* ferroelectric Pca2_1 Hf0.5Zr0.5O2(001) film sandwiched between Ti-terminated TiN(111) electrodes under short-circuit conditions, 8 cation planes thick, ordered alloy, rock-salt TiN strained to fit the film, abrupt single-domain model, polarization counted from cubic fluorite, with V in place of all the outermost cations and 1/2 O added for each outermost cation at its top interface, polarized away from the top interface, at the interface that the polarization points toward: r²SCAN+rVV10 (remark: not checked against measurements; some inner layers became distorted; the film reconstructed here) interfacial separation (outermost film cations to first electrode plane) 2.66 Å, first-layer buckling of the electrode 0.14 Å, area-normalized Bader charge of the adjacent half-electrode 5.88 e/nm², avg. Bader charge, outermost film O -1.41 e, largest outward offset of the film's O from its terminal cation layer 1.57 Å